{"formula": "GaInSe₃TeZn", "sg": "P1, #1", "case": "67% unlike-species pairs, P1 ordering", "xc": "vdW-DF-cx", "remark": "doubtful: it includes the strain energy of another functional's geometry", "energy relative to the P1 ordering with 100% unlike pairs [meV atom⁻¹]": 7.009}